Simulation summary

DFT (PBE) predicts that carborundum (P6$_{3}$/mmc) (pressurized to 10 GPa) has a D$_{calc}$ of 4.048 g/cc, a ⟨d$_{NN}$⟩ of 2.019 angstrom and a shortest interatomic distance involving Si of 2.019 angstrom. Experimentally, SiC (4H, P63mc) at ambient pressure has a density of 3.21 g/cm³. PET-OMat-S (machine-learned potential) gives Ga$_{4}$NPAs$_{2}$ (R3m) a formation energy per atom of -0.2 eV per atom. GW (G0W0@PBE) gives MgCdZnO3 (P3m1) (+2% biaxial strain in the (11-20) plane, other dimensions held) a computed band gap of 2.1 eV. PBE+D3(BJ) predicts that GaB3N2P2 (Cm) (-2% biaxial strain in the (001) plane) has an average volume per atom of 11 Å³/atom.